Computed values

HfZr4O (C2/c) by r2SCAN+rVV10 → net spin moment 0.0 μB/atom